HSE gives monoclinic ordered In₀.₄Al₀.₆N (100) (C2) (t_film = 7.3 Å) an E_vac − E_CBM of 3.03 eV.